Formula; Case; Theory; Remark; Co 3d share of the orbital emptied by vertical ionization [%]; C 2p share of the orbital emptied by vertical ionization [%]; Root-mean-square radius of the orbital emptied by vertical ionization [Å]
gaseous CoCp(CO)(NCMe); name: (acetonitrile)(carbonyl)(cyclopentadienyl)cobalt; ωB97M-V//ωB97X-D3(BJ); a ground state's spin is unsure; 72; 22; 1.5